DFT results

[DFT-r2SCAN] D019 Fe₃Ga (P6₃/mmc): magnetic moment per atom = 1.79 μB/atom
[DFT (LDA)] RbCaRhF₆ (F4̄3m): lowest ω_opt(Γ) (< 0 if imaginary) = -161.2 1/cm
[DFT-HSE06] orthorhombic perovskite potassium niobium oxide, shear strain of +4.5% between the [001] and [100] directions (remark: doubtful: the cells may differ in a second way, such as a distortion that only some of them made, so their differences needn't come from the stated change): theoretical VBM–CBM gap = 3.70 eV
[vdW-DF3-opt2] ZnTa₄In₅ (P4/mmm): formation energy per atom = 0.25 eV per atom
[r2SCAN+D3(BJ)] GeCl₂Br₂ (C2/c), under an applied pressure of 6 GPa: volume = 23.5 Å³/atom
[DFT-HSE06] Li₂SiWO₆ (R3̄), R3̄ atomic arrangement with 0% mixed pairs (remark: doubtful: it includes the strain energy of another functional's geometry): energy relative to the ordered R3 structure = 192.8 meV per atom
[DFT-PBEsol] Nb₆NiAg (Pm3̄): VRH Poisson's ratio = 0.322, longitudinal sound velocity vl (polycrystalline) = 5.676 km/s, speed of sound (shear waves, polycrystal) = 2.911 km/s, elastic Debye temperature θD = 380.2 K
[rVV10] Mg₃Y₄Ag (P4/mmm), -1% biaxial strain parallel to (110): DOS near EF (about ±0.2 eV) = 1.127 states/eV per atom
[DFT-PBEsol] Hf₃Ta₄N₇ (C2/m): theoretical VBM–CBM gap = 0.00 eV
[SevenNet-l3i5+D3(BJ) (machine-learned potential)] K₂Ag₃Br₅ (C2/m): compression modulus = 25 GPa
[DFT (LDA)] CaClI (C2/m): theoretical VBM–CBM gap = 3.89 eV
[DFT-r2SCAN] V5C6 (Cmmm): theoretical VBM–CBM gap = 0.00 eV
[DFT-PBEsol] wurtz-stannite AgCd₂GaS₄: harmonic average of the effective mass of holes over crystal directions = 0.358 m_0
[DFT (LDA)] Cs₂YScO₄ (P3̄m1): electron effective mass m* = 0.46 m_0
[PET-OMat-S (machine-learned potential)] Zr₂RhCo (R3̄m): compression modulus = 150 GPa
[DFT-PBEsol] NiGaF₅ (Immm), fixed ZnGaF₅ cell: magnetic moment per atom = 0.29 μB/atom